DFT results

RPBE//r2SCAN+rVV10 gives the reaction WF6 → WF5* + F* (dissociative adsorption) on clean MgO(100) (cell cross-section 1.41 nm² parallel to the surface) (remark: not checked against measurements) an adsorption energy before reaction (negative if bound) of -0.63 eV, a reaction energy (from the separated reactants to the product) of -1.78 eV and a reaction energy (from the separated reactants to the product, at the best site found) of -1.98 eV.
DD-PBE0 on HSE06 geometries predicts that a Cl-on-C substitution next to a Ga-on-Si substitution (ClC–GaSi) in 4H-carborundum (P63mc) (4H polytype, charge -1, spin 1/2, on the hexagonal site of C and the hexagonal site of Si, about C1 symmetry, nucleus: Ga with 3 C at 1.93 to 1.94 Å and 1 Cl at 2.32 Å, part of the defect, 3.83 Å from the atom with the most spin) (remark: the isotropic part lacks core polarization) has an isotropic ⁶⁹Ga hyperfine coupling a of -0.43 MHz and an axial ⁶⁹Ga hyperfine coupling b (A∥ = a + 2b) of 0.06 MHz.
LDA on r2SCAN+rVV10 geometries gives Mn_Zn at the 180° domain wall parallel to (21-30) in hexagonal wurtzite ZnO (IDB*, kink density 1 per 2.5 cells, wall displacement via kink migration, charge 0, wall coverage one defect per 89 Å²) (remark: not checked against measurements) a binding energy to the wall (positive if they attract) of 0.019 eV and a size of its energy difference between the two domains of 0.000 eV.
HSE06 ΔSCF on r2SCAN+rVV10 geometries predicts that a Cl atom (in Cl2HO3Si; bonded to Si; one of 2 alike) of the adsorbed product of the step O-SiHCl2* + O3 → O-SiCl2(OOOH)* (earlier: SiHCl3 binds at O-H and loses Cl as HCl) on OH-terminated α-cristobalite SiO2(101) bearing 4.9 single Si–OH groups per square nanometer (0.61 nm⁻² coverage) (remark: its lab check passed, but had no case like this; the product may have lower forms) has a core-level Cl 2p3/2 binding energy (from the vacuum level of the adsorbate-free surface, calibrated to one measured line) of 206.11 eV.
r2SCAN on HSE06 geometries predicts that Ag on Zn's site next to a vacancy of Zn in wurtzite ZnO (P63mc) (charge +1, spin 1, about C1 symmetry, nucleus: O with 3 Zn at 1.97 to 1.99 Å and 1 Ag at 2.25 Å, 6.25 Å from the atom with the most spin) (remark: the ground state is unsure; in a test radical the isotropic part was over 25% off the all-electron value) has an isotropic ¹⁷O hyperfine coupling a of -1.67 MHz and an axial ¹⁷O hyperfine coupling b (A∥ = a + 2b) of -1.20 MHz.
GGA-PBEsol gives randomly placed Ga atoms on Al sites in RuAl (Pm-3m) (6.1 per 100 lattice sites, or 12% of the Al sites) a root-mean-square displacement of the atoms from their lattice sites of 0.01 Å and a largest principal strain against the perfect crystal at equal volume (in any cell, uncertain by up to 2 points) of 0.0 %.
RPBE//rev-vdW-DF2 gives the reaction Al(dmap)(CH3)2* → Al(dmap)(CH3)* + CH3* on Al-terminated θ-CuAl2(001) precovered with 3.3 dmap per nm² (1.83 nm² cell, dmap: 1-dimethylamino-2-propoxide) (remark: the surface itself rearranges; the layer rearranges into a higher form than its reference, and a lower one may exist; the reactant is unbound in this method, so this means little) an activation barrier from the adsorbed reactant of 3.52 eV.
HSE06 ΔSCF on r2SCAN+rVV10 geometries gives a surface Si atom (bonded to 3 N, and to N of the adsorbate; 0.2 Å below the adsorbate-free surface's top heavy atom; one of 3 alike) beside intact adsorbed Zr(NMe2)4 on bare β-Si3N4(0001) (coverage 0.67 per nm²) (remark: its lab check passed, but had no case like this; the surface is metastable, as it has a lower form; partly dissociated, with a bond stretched by over 18%) a core-level Si 2p3/2 binding energy (from the vacuum level of the adsorbate-free surface, calibrated to one measured line) of 107.09 eV and a core-level Si 2p3/2 binding-energy shift (relative to the substrate's own line) of 0.28 eV.